Calculated properties

compound  symmetry  system  functional  result  lab value
CoFe7  R-3m, no. 166  -  EAM (force field)  shear modulus (VRH average) 78.27 GPa; aggregate Young's modulus Y (VRH) 204.4 GPa; C11 309.5 GPa; C12 121.7 GPa; C13 94.39 GPa; C33 336.4 GPa  -
Pb4STe3  R3m  -  GGA-PBEsol  shear modulus (VRH average) 19.98 GPa; aggregate Young's modulus Y (VRH) 50.88 GPa; C11 66.56 GPa; C12 20.93 GPa; C13 29.37 GPa; C33 46.37 GPa  -
Bi2ClInS4  C2/m, no. 12  -  vdW-DF-cx  shear modulus (VRH average) 30.48 GPa; aggregate Young's modulus Y (VRH) 77.81 GPa; ν (Hill average) 0.277; longitudinal sound speed in the polycrystalline material 3.986 km/s; transverse sound velocity v_t of the polycrystalline aggregate 2.215 km/s  -
Li2SnGeS4  Cm  -  PET-OMat-S (machine-learned potential)  shear modulus (VRH average) 16.16 GPa; aggregate Young's modulus Y (VRH) 40.58 GPa; ν (Hill average) 0.256; longitudinal sound speed in the polycrystalline material 3.956 km/s; transverse sound velocity v_t of the polycrystalline aggregate 2.267 km/s; θ_D from elastic constants 267.5 K  -
As3Mg2PSn2  Pm, no. 6  -  MACE-MPA-0 (machine-learned potential)  shear modulus (VRH average) 14.32 GPa; aggregate Young's modulus Y (VRH) 39.23 GPa; highest Γ-point phonon frequency of the simulation cell 400.6 cm⁻¹; relative energy E_rel (reference: C2 ordering) 22.87 meV per atom; ν (Hill average) 0.369; longitudinal sound speed in the polycrystalline material 4.125 km/s  -
Ag2S2SnTe2Zn  P1, no. 1  -  MACE-MPA-0 (machine-learned potential)  shear modulus (VRH average) 6.88 GPa; aggregate Young's modulus Y (VRH) 19.28 GPa; highest Γ-point phonon frequency of the simulation cell 294.5 cm⁻¹; relative energy E_rel (reference: Fmm2 ordering) 59.52 meV per atom; ν (Hill average) 0.401; longitudinal sound speed in the polycrystalline material 2.816 km/s  -
AsCu3Te4  Pm, no. 6  -  PET-OMat-S (machine-learned potential)  shear modulus (VRH average) 9.01 GPa; aggregate Young's modulus Y (VRH) 25.50 GPa; ν (Hill average) 0.415; longitudinal sound speed in the polycrystalline material 3.249 km/s; transverse sound velocity v_t of the polycrystalline aggregate 1.236 km/s; θ_D from elastic constants 138.6 K  -
LaO3Sc  Imma, no. 74  -  MACE-MPA-0 (machine-learned potential)  shear modulus (VRH average) 74.39 GPa; aggregate Young's modulus Y (VRH) 191.3 GPa; ν (Hill average) 0.286; longitudinal sound speed in the polycrystalline material 6.603 km/s; transverse sound velocity v_t of the polycrystalline aggregate 3.615 km/s; θ_D from elastic constants 503.6 K  -
CFe6Ge2  P-62m, no. 189  -  MACE-MPA-0 (machine-learned potential)  shear modulus (VRH average) 68.71 GPa; aggregate Young's modulus Y (VRH) 180.9 GPa; C11 243.5 GPa; C12 132.8 GPa; C13 126.1 GPa; C33 222.2 GPa  -
GaSe2Te2TlZn  C2, no. 5  on the lattice of ZnInGaSe2Te2  GGA-PBEsol  shear modulus (VRH average) 18.06 GPa; aggregate Young's modulus Y (VRH) 46.30 GPa; ν (Hill average) 0.282; longitudinal sound speed in the polycrystalline material 3.075 km/s; transverse sound velocity v_t of the polycrystalline aggregate 1.696 km/s  -
Fe2N3NaSr2  Cc, no. 9  -  PET-OMat-S (machine-learned potential)  shear modulus (VRH average) 30.31 GPa; aggregate Young's modulus Y (VRH) 77.49 GPa; ν (Hill average) 0.278; longitudinal sound speed in the polycrystalline material 4.684 km/s; transverse sound velocity v_t of the polycrystalline aggregate 2.597 km/s; θ_D from elastic constants 340.0 K  -
CoGeNi3Pt2Si5  Pmm2, no. 25  -  MACE-MPA-0 (machine-learned potential)  shear modulus (VRH average) 58.13 GPa; aggregate Young's modulus Y (VRH) 157.1 GPa; ν (Hill average) 0.351  -
CO2  Pa-3, no. 205  -  vdW-DF-cx  shear modulus (VRH average) 4.91 GPa; aggregate Young's modulus Y (VRH) 12.87 GPa; C11 14.79 GPa; C12 9.51 GPa; C44 7.44 GPa  Young's modulus 13.12 GPa (solid, 80 K)
V7Si  I4/mmm  -  MACE-MPA-0 (machine-learned potential)  shear modulus (VRH average) 50.37 GPa; aggregate Young's modulus Y (VRH) 138.6 GPa; C11 261.2 GPa; C12 151.4 GPa; C13 151.8 GPa; C33 238.6 GPa  -
Ba4Sr6PdRh  Pmmm  -  MACE-MPA-0 (machine-learned potential)  shear modulus (VRH average) 7.83 GPa; aggregate Young's modulus Y (VRH) 19.93 GPa; ν (Hill average) 0.273; longitudinal sound speed in the polycrystalline material 2.636 km/s; transverse sound velocity v_t of the polycrystalline aggregate 1.473 km/s; θ_D from elastic constants 133.2 K  -
AgCr4MnSe8  F-43m  -  PET-OMat-S (machine-learned potential)  shear modulus (VRH average) 22.34 GPa; aggregate Young's modulus Y (VRH) 60.38 GPa; C11 90.30 GPa; C12 56.45 GPa; C44 26.90 GPa; ν (Hill average) 0.351  -